Relaxed structures from a DFT study of the recoil ejection of Cl from the surface of initially bare cubic TaN(100), then modified (added Cl: 2.6 per nm²)

They can include metastable forms, forms that only their symmetry keeps from distorting, and reference structures, such as a clean host or a free molecule. Many lattices were held, and may come from another functional. Learned potentials proposed many of the starting structures, and made any amorphous part.

A slab (2 Cl, 32 N and 32 Ta atoms), relaxed in r2SCAN with the first 32 atoms held:
66
Lattice="8.7743 0 0 0 8.7743 0 0 0 23" pbc="T T F"
N 0 0 2
Ta 2.194 0 2
N 4.387 0 2
Ta 6.581 0 2
Ta 0 2.194 2
N 2.194 2.194 2
Ta 4.387 2.194 2
N 6.581 2.194 2
N 0 4.387 2
Ta 2.194 4.387 2
N 4.387 4.387 2
Ta 6.581 4.387 2
Ta 0 6.581 2
N 2.194 6.581 2
Ta 4.387 6.581 2
N 6.581 6.581 2
Ta 0 0 4.194
N 2.194 0 4.194
Ta 4.387 0 4.194
N 6.581 0 4.194
N 0 2.194 4.194
Ta 2.194 2.194 4.194
N 4.387 2.194 4.194
Ta 6.581 2.194 4.194
Ta 0 4.387 4.194
N 2.194 4.387 4.194
Ta 4.387 4.387 4.194
N 6.581 4.387 4.194
N 0 6.581 4.194
Ta 2.194 6.581 4.194
N 4.387 6.581 4.194
Ta 6.581 6.581 4.194
Ta 2.094 0.143 6.401
Ta 4.532 2.063 6.401
N 2.357 2.339 6.412
N 6.727 2.341 6.417
N 4.278 4.26 6.393
Ta 6.481 4.53 6.401
Ta 0.145 6.45 6.401
N 2.34 6.728 6.416
N 6.744 6.727 6.412
N 8.665 8.647 6.393
Ta 6.474 0.119 6.516
Ta 0.139 2.103 6.504
N 8.655 4.275 6.456
Ta 2.087 4.506 6.515
Ta 4.526 6.491 6.504
N 4.268 8.663 6.456
Ta 8.744 0.052 8.448
Ta 4.357 4.439 8.448
Ta 6.594 2.093 8.472
Ta 2.146 2.238 8.469
Ta 2.206 6.48 8.472
Ta 6.533 6.625 8.469
N 2.19 0.008 8.58
N 4.395 2.208 8.6
N 6.576 4.395 8.58
N 0.007 6.595 8.599
Ta 0.145 4.364 8.668
Ta 4.532 8.752 8.668
N 8.751 2.196 8.785
N 4.364 6.583 8.785
N 2.293 4.352 8.869
N 6.68 8.739 8.869
Cl 4.326 0.112 11.056
Cl 8.714 4.498 11.055
